Within rev-vdW-DF2, Al(CH3CH(CH2)CH3)2(hfac) adsorbed on Al/Cu-terminated η2-CuAl(001) (axes b < c < a) (hfac: hexafluoroacetylacetonate) is found to have a shortest O–Al bond length between adsorbate and surface of 1.91 Å, a shortest C–Al bond length between adsorbate and surface of 2.20 Å, a maximum Al–C bond distance in the adsorbate of 2.01 Å, a maximum C-C bond length within the adsorbate of 1.55 Å, a maximum Al–O bond distance in the adsorbate of 1.93 Å and a maximum O–C bond distance in the adsorbate of 1.47 Å. CH3O adsorbed on Al-terminated Al3Ta(110) precovered with 10.8 O per nm² (1.4 nm² cell) was studied in rev-vdW-DF2 (remark: the surface itself rearranges; the layer rearranges into a lower form than its reference; the layer has a lower arrangement that the search missed), where its shortest O–Al bond length between adsorbate and surface equals 1.81 Å, its adsorbate C–H bond length equals 1.10 Å and its adsorbate C–O bond length equals 1.45 Å.